First-principles data

subsurface interstitial N under the Rh(111) surface, the most weakly bound atom of an adsorbed layer of 10.6 N atoms/nm² (6 per cell), with the others left on the surface, most stable site 2.15 to 4.3 Å deep by RPBE on rescaled rev-vdW-DF2 geometries (remark: the same calculation in rev-vdW-DF2 missed its lab check on pure metals; reference state: metastable, as a structure with two adatoms bonded lies lower) -> E − E(N on surface) 0.32 eV
interstitial N atom beneath the RuAl(100) surface with Al termination, N coverage 9.8 atoms/nm² (7 per cell), most weakly bound atom at its most stable subsurface site within 2.15 Å of the surface, the rest staying adsorbed by RPBE on rescaled rev-vdW-DF2 geometries (remark: the same calculation in rev-vdW-DF2 missed its lab check on pure metals) -> E − E(N on surface) 1.42 eV
interstitial nitrogen just below the Al/Sc-terminated (111) surface of Al3Sc, N coverage 4.6 atoms/nm² (4 per cell), most weakly bound atom at its most stable subsurface site within 2.15 Å of the surface, the rest staying adsorbed by r2SCAN+rVV10 on rescaled rev-vdW-DF2 geometries (remark: the same calculation in rev-vdW-DF2 missed its lab check on pure metals) -> E − E(N on surface) 0.11 eV
subsurface N_i in Ru(0001), N coverage 5.2 atoms/nm² (3 per cell), most weakly bound atom at its most stable subsurface site within 2.15 Å of the surface, the rest staying adsorbed by BEEF-vdW on rescaled rev-vdW-DF2 geometries (remark: the same calculation in rev-vdW-DF2 missed its lab check on pure metals) -> E − E(N on surface) 1.82 eV
subsurface N_i in Pt(111), N coverage 4.2 atoms/nm² (2 per cell), most weakly bound atom at its most stable subsurface site within 2.15 Å of the surface, the rest staying adsorbed by RPBE on rescaled rev-vdW-DF2 geometries (remark: the same calculation in rev-vdW-DF2 missed its lab check on pure metals; reference state: metastable, as a structure with two adatoms bonded lies lower) -> E − E(N on surface) 0.70 eV
subsurface interstitial N under the Ni/Si-terminated NiSi(111) surface, axes b < a < c, the most weakly bound atom of an adsorbed layer of 10.4 N atoms/nm² (8 per cell), with the others left on the surface, most stable site 2.15 to 4.3 Å deep by r2SCAN+rVV10 on rescaled rev-vdW-DF2 geometries (remark: the same calculation in rev-vdW-DF2 missed its lab check on pure metals) -> E − E(N on surface) 1.58 eV
nitrogen interstitial in the subsurface region of C54-TiSi2(111) (Si-terminated), axes a < b < c, the most weakly bound atom of an adsorbed layer of 4.4 N atoms/nm² (3 per cell), with the others left on the surface, most stable site 2.15 to 4.3 Å deep by RPBE on rescaled rev-vdW-DF2 geometries (remark: the same calculation in rev-vdW-DF2 missed its lab check on pure metals; the clean surface is partly reconstructed) -> E − E(N on surface) 1.88 eV
subsurface interstitial N under the Al-terminated θ-CuAl2(001) surface, the most weakly bound atom of an adsorbed layer of 5.5 N atoms/nm² (4 per cell), with the others left on the surface, most stable site up to 2.15 Å deep by BEEF-vdW on rescaled rev-vdW-DF2 geometries (remark: the same calculation in rev-vdW-DF2 missed its lab check on pure metals; a whole plane shifted sideways, so it may depend on the slab's size) -> E − E(N on surface) 0.74 eV